First-principles data

TaPtCu [No. 44] / r2SCAN / ΔEf: -0.44 eV atom⁻¹